DFT results

rev-vdW-DF2 predicts that the reaction Al(iPr-amd)(C2H5)2* → Al(C2H5)2* + iPr-amd* on Al-terminated θ-CuAl2(001) (iPr-amd: N,N'-diisopropylacetamidinate) (remark: this method puts whole depositions too far uphill) has an energy of reaction with all species adsorbed separately of -0.27 eV.
HSE06-D3(BJ)//r2SCAN+rVV10 predicts that the etch step (*Si)SiF3 + HF(g) → *SiH + SiF4(g) (HF breaking the last Si-Si back bond; once the site has reacted with 2 F2) on Si(100)-(2×1), with one F on each dimer atom (1.18 nm² cell) (remark: r2SCAN+rVV10 missed its lab check on barriers) has an intrinsic barrier from the adsorbed state of 1.62 eV, an energy of the transition state relative to the isolated reactants of 1.43 eV, an Ea,rev (from the adsorbed products) of 3.21 eV and an overall activation energy with desorption included, taken as the largest climb from any state to a later one of 1.62 eV.
ωB97X-D3(BJ) gives the transition state for the gas-phase protolysis reaction Zn(C₂H₅)₂ + HI → Zn(C₂H₅)I + C₂H₆ (singlet path) a length of the breaking Zn–C bond of 2.06 Å, a Mayer bond order of the breaking Zn–C bond of 0.74, a length of the breaking H–I bond of 1.79 Å, a Mayer bond order of the breaking H–I bond of 0.63, a forming Zn–I bond length of 2.94 Å and a MBO(Zn···I) for the bond being formed of 0.29.
r2SCAN on r2SCAN+rVV10 geometries gives intact adsorbed BH3 on clean Ir(111) (coverage 0.98 per nm²) (remark: at best metastable, as a reacted form is lower) a work function of the adsorbate-covered surface of 5.24 eV.
ωB97M-V//r2SCAN+rVV10 gives the reaction Al(CH3)3(g) + H* → Al(CH3)2* + CH4(g) (exchange with a surface group; the molecule's C atom bonds to the surface group's H atom, and the rest of the molecule stays on the surface) at a surface P atom on H-covered In₀.₅Ga₀.₅P(001)-2×2 (one H on each dimer, 1.28 nm² cell) (remark: not checked against measurements; one random arrangement of the alloy) a forward reaction barrier from the adsorbed state of 1.17 eV, an apparent activation energy (TS relative to the separated reactants) of -0.01 eV and an activation energy of the reverse reaction starting from the adsorbed products of 1.18 eV.
HSE06 (partly with r2SCAN force constants) + T-matrix predicts that Ti at the Si position (TiSi) in zinc-blende SiC (neutral) (remark: not checked against measurements; from a small supercell, whose images affect the defect strongly) has a frequency of resonant phonon scattering of 6.6 THz.
LAK ΔSCF on r2SCAN geometries gives an O atom (neighbours Zn at 1.88 Å (which has 4 O), In at 2.12 Å (6 O), In at 2.17 Å (6 O), In at 2.60 Å (5 O); 2.65 Å from the defect) at interstitial H (charge -1; as H on metal; nearest metals In at 1.9 Å, In at 1.9 Å, Zn at 3.5 Å, Zn at 3.5 Å and In at 3.6 Å) in amorphous In-Ga-Zn oxide (In:Ga:Zn = 4:2:3) (remark: not checked against measurements; a learned potential made the glass; usually not the lowest form at this charge; includes a lasting rearrangement of the glass; without the cell's charged background, about 0.2 eV higher per unit of positive charge) a core-electron binding energy shift ΔCEBE of O 1s from the O mean in the defect-free film of -0.72 eV.
DLPNO-CCSD(T)/CBS//B3LYP-D4 plus ωB97M-V/SMD solvation predicts that the Si(NHSiH₃)₂(NH₂)-NH₂ + H₃O⁺ acid hydrolysis reaction in water (Si–N cleavage, silicon nitride cluster model) (3 further explicit waters, etchant at 1 mol/L, associative path) (remark: this method missed its lab check; the change with temperature is unreliable; the vibrations don't confirm a saddle; ωB97M-V's Si-N barriers are far below those from measured etch rates) has a log10 of the per-bond transition state theory rate in s⁻¹ at 80 °C in 1 M etchant of 9.2 and a log10 of the per-bond transition state theory rate in s⁻¹ at 160 °C in 1 M etchant of 8.2.
PBE0-D3(BJ)/SMD//B3LYP-D4 predicts that the aqueous cleavage of the Ge-O bond of GeCl2(OH)-OGeH3 (a cluster model of GeO2) by HF2⁻ (3 further explicit waters, etchant at 1 mol/L, associative path) (remark: this method missed its lab check) has a Gibbs free energy of the product complex relative to the separated reactants at 25 °C of 2.6 kJ mol⁻¹.
transition-state theory on ωB97M-V//r2SCAN+rVV10 predicts that the reaction SiH4(g) + H* → SiH3* + H2(g) (exchange with a surface group; the molecule's Si atom gives one of its own H atoms to the leaving group, and takes the surface's) at a surface Si atom on hydrogen-terminated Si(001)-2×1 surface with one germanium atom just beneath the reaction site (2.36 nm² cell) (remark: not checked against measurements; a lower path may exist) has a log10 of the rate in s⁻¹ per unoccupied site for gas-phase reactant at 1 Torr crossing the barrier at 400 °C of -11.8, a log10 of the rate in s⁻¹ per unoccupied site for gas-phase reactant at 1 Torr crossing the barrier at 600 °C of -7.7, a log10 of the rate in s⁻¹ per unoccupied site for gas-phase reactant at 1 Torr crossing the barrier at 800 °C of -5.1, a log10 of the rate in s⁻¹ per unoccupied site for gas-phase reactant at 1 Torr crossing the barrier at 1000 °C of -3.3, a log10 of the surface reaction rate constant in s⁻¹, starting from the adsorbed state, at 400 °C of -4.7 and a log10 of the surface reaction rate constant in s⁻¹, starting from the adsorbed state, at 600 °C of -0.4.
r2SCAN+rVV10//rev-vdW-DF2 gives TiI₄(ads) → TiI₃(ads) + I(ads) on TiSi₂(111) (C54 phase, Si termination, Cl precoverage 10.3 nm⁻²) (1.36 nm² cell) (remark: the same calculation in rev-vdW-DF2 missed its lab check on clean surfaces' barriers; the layer has a lower arrangement that the search missed; the surface itself rearranges; counts from the reactant's rearranged layer; the top may be too high, as its layer is in a higher form than the reactant's; may include a further rebuilding of the surface) a transition-state level on the energy profile, with the gas-phase reactant as zero of 0.88 eV.
r2SCAN+rVV10//rev-vdW-DF2 predicts that the I-elimination step SiIOCH(CH₂N(CH₃)₂)(CH₃)(ad) → SiOCH(CH₂N(CH₃)₂)(CH₃)(ad) + I(ad) on the Ni/Si termination of NiSi(111) (remark: not checked against measurements) has an energy of reaction with all species adsorbed separately of -1.30 eV.
HSE predicts that In-substituted wurtzite AlN (25% of all cation sites) with neighboring c-plane cation layers filled one by one (stress-free, Al36In12N48 cell) (remark: not checked against measurements) has an a-axis lattice parameter of 3.203 Å and a unit-cell edge c of 5.213 Å.
rev-vdW-DF2 predicts that Al(CH₃)₃(ads) on CH₃-precovered Mo(110) with a CH₃ areal density of 3.6 × 10^14 cm⁻² (1.12 nm² cell) (remark: this method missed its lab check on clean surfaces; an adsorbed state may be short-lived) has a coverage-induced change in adsorption energy from the clean surface (positive if weaker) of 0.39 eV.
transition-state theory on optB88-vdW//r2SCAN+rVV10 (no better than guessing on published processes) predicts that the initial uptake of HfCl4 with no inhibitor on bare Pt(111) versus amorphous SiO2 with 4.1 OH per nm² (precursor at 10 Pa) (remark: r2SCAN+rVV10 missed its lab check on sticking probabilities; first steps on ideal surfaces, not a film's selectivity; one patch of a glass that a learned potential made; the slab has a lower form; this approach missed its lab check on selectivity; uptake on Pt(111) may be too high) has an orders of magnitude by which uptake on Pt(111) is faster than on SiO₂ at 150 °C of -0.3.
r²SCAN gives Mg-doped wurtzite BeO with Mg on 16.7% of cation sites (stress-free, one quasi-random Be40Mg8O48 cell) (remark: not checked against measurements) an a-axis lattice parameter of 2.796 Å and a unit-cell edge c of 4.470 Å.